1. O vacancy decorated with 2 Cl atoms near the amorphous SiO2/amorphous InGaZnO4 interface, 0.8 Å from interface 1 on the amorphous InGaZnO4 side: HSE06 hybrid DFT (remark: one site in one model) total spin magnetic moment (q = 0) 0.00 μ_B
2. amorphous In-Ga oxide (In:Ga = 1:2), Ga atom (bonded to 4 O; to 5 O without the defect; 2.17 Å from the defect) at an O vacancy holding two H (charge +2; as one H on metal and a hydroxyl; the missing O was bonded to 4 Ga; nearest metals Ga at 1.8 Å, Ga at 2.0 Å, Ga at 2.2 Å, Ga at 2.2 Å and Ga at 3.3 Å): HSE06 on r²SCAN geometries (remark: such values missed their lab check; a learned potential made the glass) quadrupole interaction constant C_Q of the ⁷¹Ga nucleus 16.1 MHz
3. low-density amorphous structure of InGaZnO4 at 5.24 grams per cubic centimetre, In atom (neighbours O at 2.07, 2.10, 2.13, 2.16 and 2.32 Å; nearest metal Zn at 2.97 Å; 4.09 Å from the defect) at an O vacancy holding two H (charge +1; as one H on metal and a hydroxyl; the missing O was bonded to 1 In, 1 Ga and 1 Zn; nearest metals Ga at 1.7 Å, Zn at 2.0 Å, Zn at 2.9 Å, In at 3.0 Å and In at 3.6 Å): LAK on r²SCAN geometries (remark: not checked against measurements; a learned potential made the glass; the isotropic part lacks core polarization) A_iso(¹¹⁵In) 209 MHz, smallest-magnitude principal value of the ¹¹⁵In hyperfine tensor 205 MHz, intermediate-magnitude principal value of the ¹¹⁵In hyperfine tensor 206 MHz, ¹¹⁵In HFCC (largest-magnitude principal component) 216 MHz
4. TiCl3···CH3Cl product complex formed by gas-phase abstraction from TiCl4 by CH3, doublet state: PW6B95-D3(BJ)//ωB97X-D3(BJ) (remark: not checked against measurements) enthalpy relative to the separated reactants at 298 K -44.5 kJ/mol
5. polar orthorhombic Hf0.5Zr0.5O2 whose cation sites are 6.25% La and 3.12% Si, with 1.56% of the O sites vacant to compensate, at zero stress, single quasirandom Zr15Hf14La2SiO63 supercell without domain walls, tensor axes: 1 long axis, 3 along P (P = 0 in fluorite): DFT-LDA (remark: not checked against measurements) C11 345 GPa, C22 350 GPa, C33 350 GPa, C23 130 GPa, C13 130 GPa, C12 140 GPa
6. bare silicon (001) wafer surface, 2×1 reconstructed, reaction SnH4(g) → SnH3* + H* (dissociative adsorption) at neighbouring atoms of two dimers in one row (bare Si and bare Si), surface supercell of 2.36 nm²: r²SCAN+rVV10 (remark: this method missed its lab check on barriers; a barrierless path may exist; a state with two lone dangling bonds may have a lower, spin-polarized form) activation energy from the adsorbed state 0.11 eV, ΔE‡ measured from the infinitely separated reactants -0.59 eV, reverse reaction barrier 1.88 eV
7. reaction HfF4(C2H4)(g) + e⁻ → HfF3(C2H4)(g) + F⁻(g): ωB97M-V//ωB97X-D3(BJ) (remark: not checked against measurements) minimum energy thermochemically required for the reaction at 0 K 2.79 eV
8. glassy HfAl2O5, reaction Al-O + NH3 → Al-NH2 + H-O of one molecule with one Al-O bond, single typical site, bond length 1.79 Å, target Al coordination: 4 O, leaving O coordination: 1 Al and 2 Hf, angles to the bond at O: 120°, 128°: transition-state theory on r²SCAN+rVV10 (remark: not checked against measurements; a learned potential made the glass; other bonds change too; may be several orders of magnitude too high; the search is unsure in glasses with a metal; includes the molecule's move from another atom, where it may react more easily; rough, as the saddle's unstable mode wasn't resolved; the attacked bond doesn't fully break; a higher saddle may lie on the way; no tunnelling or back reaction) log10 rate coefficient (s⁻¹, molecule already at the bond, 25 °C) -29.0